trigonal Ga1 H1 Si1 Sr1 (P3m1, #156), +2% (0001) biaxial strain, out-of-plane dimension fixed by PBE -> hole mass (harmonic mean over directions) 0.518 m_e, energy relative to the unstrained cell 7.059 meV/atom, mean in-plane stress, positive in tension 3.126 GPa